DFT results

1. N + Cd system (two neutral atoms in free space), lowest-energy state found, zero impact parameter, as a function of c.m. collision energy: scalar-relativistic ωB97M-V (remark: not checked against measurements) distance of closest approach (at 1000 eV) 0.4405 Å, distance of closest approach (at 3000 eV) 0.2834 Å
2. As + Os system (two neutral atoms in free space), lowest-energy state found, zero impact parameter, as a function of c.m. collision energy: scalar-relativistic Hartree-Fock (remark: not checked against measurements; lacks spin-orbit coupling, which matters here) distance of closest approach (at 3 eV) 1.857 Å, distance of closest approach (at 10 eV) 1.643 Å, distance of closest approach (at 30 eV) 1.420 Å, distance of closest approach (at 100 eV) 1.152 Å, distance of closest approach (at 300 eV) 0.909 Å
3. Mn + Ni system (two neutral atoms in free space), lowest-energy state found, zero impact parameter, as a function of c.m. collision energy: scalar-relativistic ωB97M-V (remark: not checked against measurements) distance of closest approach (at 1 eV) 1.770 Å, distance of closest approach (at 3 eV) 1.611 Å, distance of closest approach (at 10 eV) 1.394 Å, distance of closest approach (at 30 eV) 1.162 Å, distance of closest approach (at 100 eV) 0.921 Å, distance of closest approach (at 300 eV) 0.712 Å
4. H + Zr system (two neutral atoms in free space), lowest-energy state found, zero impact parameter, as a function of c.m. collision energy: scalar-relativistic r2SCAN (remark: not checked against measurements) distance of closest approach (at 300 eV) 0.3302 Å, distance of closest approach (at 1000 eV) 0.181 Å, distance of closest approach (at 3000 eV) 0.0960 Å
5. Ni + Pd system (two neutral atoms in free space), lowest-energy state found, zero impact parameter, as a function of c.m. collision energy: scalar-relativistic ωB97M-V (remark: not checked against measurements) distance of closest approach (at 1 eV) 1.817 Å, distance of closest approach (at 3 eV) 1.708 Å, distance of closest approach (at 10 eV) 1.521 Å, distance of closest approach (at 30 eV) 1.303 Å, distance of closest approach (at 100 eV) 1.050 Å, distance of closest approach (at 300 eV) 0.821 Å
6. Br + Os system (two neutral atoms in free space), lowest-energy state found, zero impact parameter, as a function of c.m. collision energy: scalar-relativistic CCSD(T) (remark: not checked against measurements; lacks spin-orbit coupling, which matters here) distance of closest approach (at 1 eV) 1.843 Å, distance of closest approach (at 3 eV) 1.770 Å, distance of closest approach (at 10 eV) 1.621 Å, distance of closest approach (at 30 eV) 1.419 Å, distance of closest approach (at 100 eV) 1.165 Å
7. an isolated pair of neutral As and Kr atoms, lowest electronic state found, head-on collision, by centre-of-mass energy: scalar-relativistic LDA (remark: not checked against measurements) distance of closest approach (at 1 eV) 2.433 Å, distance of closest approach (at 3 eV) 1.990 Å, distance of closest approach (at 10 eV) 1.674 Å, distance of closest approach (at 30 eV) 1.398 Å, distance of closest approach (at 100 eV) 1.094 Å, distance of closest approach (at 300 eV) 0.834 Å
8. Li + Ga system (two neutral atoms in free space), lowest-energy state found, zero impact parameter, as a function of c.m. collision energy: scalar-relativistic ωB97M-V (remark: not checked against measurements) distance of closest approach (at 1000 eV) 0.2688 Å, distance of closest approach (at 3000 eV) 0.1596 Å
9. an isolated pair of neutral O and Pd atoms, lowest electronic state found, head-on collision, by centre-of-mass energy: scalar-relativistic ωB97M-V (remark: not checked against measurements) distance of closest approach (at 1 eV) 1.451 Å, distance of closest approach (at 3 eV) 1.383 Å, distance of closest approach (at 10 eV) 1.245 Å, distance of closest approach (at 30 eV) 1.068 Å, distance of closest approach (at 100 eV) 0.843 Å, distance of closest approach (at 300 eV) 0.647 Å
10. an isolated pair of neutral Ag and Au atoms, lowest electronic state found, head-on collision, by centre-of-mass energy: scalar-relativistic Hartree-Fock (remark: not checked against measurements) distance of closest approach (at 1 eV) 2.148 Å, distance of closest approach (at 3 eV) 2.011 Å, distance of closest approach (at 10 eV) 1.793 Å, distance of closest approach (at 30 eV) 1.552 Å, distance of closest approach (at 100 eV) 1.258 Å, distance of closest approach (at 300 eV) 0.998 Å
11. N + O system (two neutral atoms in free space), lowest-energy state found, zero impact parameter, as a function of c.m. collision energy: scalar-relativistic Hartree-Fock (remark: not checked against measurements) distance of closest approach (at 1000 eV) 0.2328 Å, distance of closest approach (at 3000 eV) 0.1282 Å
12. V + Hf system (two neutral atoms in free space), lowest-energy state found, zero impact parameter, as a function of c.m. collision energy: scalar-relativistic MP2 (remark: not checked against measurements; lacks spin-orbit coupling, which matters here; far from CCSD(T), as second order isn't enough) distance of closest approach (at 10 eV) 1.393 Å, distance of closest approach (at 30 eV) 1.244 Å